DFT results

## HfVSb (I4/mmm), +0.5% biaxial strain in the (110) plane
BEEF-vdW results
density of electronic states g(E) within roughly 0.2 eV on either side of the Fermi level: 0.584 states/eV per atom
strain-induced change in total energy: 0.934 meV/atom
average in-plane stress (tensile positive): 1.581 GPa

## Ga2In4PdLa (P4/mmm)
DFT-PBEsol results
density of electronic states g(E) within roughly 0.2 eV on either side of the Fermi level: 0.292 states/eV per atom

## TiTe3 (titanium tritelluride) (P4/mmm), (110)-plane biaxial strain: +2%
DFT-PBEsol results
density of electronic states g(E) within roughly 0.2 eV on either side of the Fermi level: 1.000 states/eV per atom
average vF: 4.200 10⁵ m/s
spin polarisation in the vicinity of the Fermi level: 65.21 %
max. atomic spin moment ms: 1.509 Bohr magnetons
strain-induced change in total energy: 9.724 meV/atom
average in-plane stress (tensile positive): 2.729 GPa

## Mg3Sc2Co2 (C2/m), on the lattice of Mg3Y2Co2
DFT (r2SCAN) results
density of electronic states g(E) within roughly 0.2 eV on either side of the Fermi level: 0.596 states/eV per atom

## TiTaSi (P-62m)
OFR2 results
density of electronic states g(E) within roughly 0.2 eV on either side of the Fermi level: 0.819 states/eV per atom

## Fe2NiSi (P4/mmm)
WC results
density of electronic states g(E) within roughly 0.2 eV on either side of the Fermi level: 0.656 states/eV per atom
average vF: 2.693 10⁵ m/s
spin polarisation in the vicinity of the Fermi level: -40.76 %
max. atomic spin moment ms: 2.095 Bohr magnetons

## Hf2CN (C2/m), 1.5 GPa
DFT (r2SCAN) results
density of electronic states g(E) within roughly 0.2 eV on either side of the Fermi level: 0.211 states/eV per atom

## CuPdLa2 (P4/mmm)
hybrid DFT (HSE06) results
density of electronic states g(E) within roughly 0.2 eV on either side of the Fermi level: 0.666 states/eV per atom
average vF: 5.509 10⁵ m/s

## Pt2TaS2Se4 (P3m1), +2% strain along [11-20], no Poisson relaxation
MS-B86bl results
density of electronic states g(E) within roughly 0.2 eV on either side of the Fermi level: 0.256 states/eV per atom

## Ga3Ni2Mg2 (C2/m)
TM results
density of electronic states g(E) within roughly 0.2 eV on either side of the Fermi level: 0.302 states/eV per atom

## InHg2Y2 (P4/mbm)
N12-SX results
density of electronic states g(E) within roughly 0.2 eV on either side of the Fermi level: 0.446 states/eV per atom

## AlGa4N2As3 (R3m), 10 GPa
rMS-RPBEl results
density of electronic states g(E) within roughly 0.2 eV on either side of the Fermi level: 0.063 states/eV per atom

## Al4Fe2IrRh (P4/mmm), on the lattice of Ti4Fe2IrRh
DFT-PBEsol results
density of electronic states g(E) within roughly 0.2 eV on either side of the Fermi level: 0.825 states/eV per atom
spin polarisation in the vicinity of the Fermi level: -25.96 %
max. atomic spin moment ms: 0.261 Bohr magnetons

## WAl2 (I4/mmm)
mTASK results
density of electronic states g(E) within roughly 0.2 eV on either side of the Fermi level: 0.700 states/eV per atom
average vF: 4.034 10⁵ m/s

## Zn2NiSc3 (P-3m1), 12 GPa
DFT-PBEsol results
density of electronic states g(E) within roughly 0.2 eV on either side of the Fermi level: 0.648 states/eV per atom

## Ti5Si (Cmmm), 5 GPa
MVS results
density of electronic states g(E) within roughly 0.2 eV on either side of the Fermi level: 0.841 states/eV per atom

## Co2C (dicobalt carbide) (Pnnm)
MVS results
density of electronic states g(E) within roughly 0.2 eV on either side of the Fermi level: 0.942 states/eV per atom

## PbFeBa2S6 (P4/mmm)
hybrid DFT (HSE06) results
density of electronic states g(E) within roughly 0.2 eV on either side of the Fermi level: 0.237 states/eV per atom
spin polarisation in the vicinity of the Fermi level: 6.10 %
max. atomic spin moment ms: 3.578 Bohr magnetons

## InAuPd (I4mm), -2.25% [001] uniaxial strain
DFT (LDA) results
density of electronic states g(E) within roughly 0.2 eV on either side of the Fermi level: 0.377 states/eV per atom
average vF: 9.959 10⁵ m/s

## Ni3Sb4 (C2/m), at 7.5 GPa
DFT-PBEsol results
density of electronic states g(E) within roughly 0.2 eV on either side of the Fermi level: 0.461 states/eV per atom

## GaZr4SiC2 (P-6m2), biaxially strained by +2.4% in the (10-10) plane, cell otherwise fixed
BEEF-vdW results
density of electronic states g(E) within roughly 0.2 eV on either side of the Fermi level: 0.371 states/eV per atom

## Pd3SeS5 (R3)
DFT (LDA) results
density of electronic states g(E) within roughly 0.2 eV on either side of the Fermi level: 0.344 states/eV per atom

## Ag2Ir2Ca3SrN2 (Fmmm)
DFT-PBEsol results
density of electronic states g(E) within roughly 0.2 eV on either side of the Fermi level: 0.412 states/eV per atom
isotropic shear modulus μ (Hill approximation): 44.10 GPa
E_Hill: 112.7 GPa
Poisson's ratio (Voigt–Reuss–Hill average): 0.278
polycrystalline P-wave velocity: 4.484 km s⁻¹
polycrystalline transverse sound velocity: 2.487 km s⁻¹

## PtCoTi2Si2 (R3m)
DFT-PBEsol results
density of electronic states g(E) within roughly 0.2 eV on either side of the Fermi level: 0.652 states/eV per atom
isotropic shear modulus μ (Hill approximation): 28.45 GPa
E_Hill: 80.66 GPa
C11: 229.5 GPa
C12: 129.9 GPa
C13: 129.6 GPa

## AuIr3Y4 (P4/mmm)
DFT-PBEsol results
remark: doubtful
density of electronic states g(E) within roughly 0.2 eV on either side of the Fermi level: 0.445 states/eV per atom

## AuCo2Hf2 (P4/mbm)
DFT-PBEsol results
density of electronic states g(E) within roughly 0.2 eV on either side of the Fermi level: 0.983 states/eV per atom
isotropic shear modulus μ (Hill approximation): 64.26 GPa
E_Hill: 172.2 GPa
C11: 257.5 GPa
C12: 144.5 GPa
C13: 150.3 GPa

## Ti7Te (Fm-3m), constrained to the Zr7Te lattice
DFT (r2SCAN) results
remark: doubtful
density of electronic states g(E) within roughly 0.2 eV on either side of the Fermi level: 1.411 states/eV per atom
spin polarisation in the vicinity of the Fermi level: -38.28 %
max. atomic spin moment ms: 1.480 Bohr magnetons

## Al3Zr2Hf2 (P6/mmm), biaxially strained by +2% in the (0001) plane, cell otherwise fixed
DFT (LDA) results
density of electronic states g(E) within roughly 0.2 eV on either side of the Fermi level: 0.531 states/eV per atom

## Ru5Rh3 (P2/m), 2 GPa
DFT (r2SCAN) results
density of electronic states g(E) within roughly 0.2 eV on either side of the Fermi level: 0.946 states/eV per atom

## Ru2Si (Fm-3m)
TPSS results
density of electronic states g(E) within roughly 0.2 eV on either side of the Fermi level: 1.127 states/eV per atom
average vF: 4.949 10⁵ m/s

## CuZnAs (P63mc)
DFT (LDA) results
density of electronic states g(E) within roughly 0.2 eV on either side of the Fermi level: 0.067 states/eV per atom

## α′-Ag3In (Pm-3m), -1.2% uniaxial strain along [110]
vdW-DF-cx results
density of electronic states g(E) within roughly 0.2 eV on either side of the Fermi level: 0.296 states/eV per atom
average vF: 12.24 10⁵ m/s
strain-induced change in total energy: 0.558 meV/atom
uniaxial stress σ (positive in tension): -0.890 GPa